Within DFT-r2SCAN, O vacancy with added H near the amorphous SiO₂/amorphous InGaZnO₄ interface (model 2) (depth in a-SiO₂ = 5.7 Å, relative to interface 2) (remark: one site in one model; not checked against measurements) is found to have a binding energy (positive if bound) relative to interstitial H 5.0 Å into the amorphous SiO2 (Fermi level at the CBM of amorphous InGaZnO4) of 1.72 eV.